Computed values

tetragonal V$_{2}$MnIr$_{2}$Ru in I4mm; PET-OMat-S (machine-learned potential); highest zone-center phonon frequency of the computed cell: 248.9 cm-1
monoclinic InSn$_{2}$ in C2/m; r2SCAN+D3(BJ)-ATM; cell volume per atom: 27 Å³/atom
cubic Ir$_{2}$AlSi in Fm$\bar{3}$m; SevenNet-l3i5 (machine-learned potential); lowest optical phonon frequency at Γ (imaginary shown as negative): 84.26 cm-1
tetragonal Ru$_{3}$Ga in I4/mmm; GGA-PBEsol; N(E) within ~0.2 eV of E$_{F}$: 1.170 states/eV per atom; average v$_{F}$: 3.509 10⁵ m/s; G$_{Hill}$: 96.12 GPa; aggregate Young's modulus Y (VRH): 258.3 GPa; elastic stiffness c11: 369.9 GPa; elastic stiffness c12: 239.4 GPa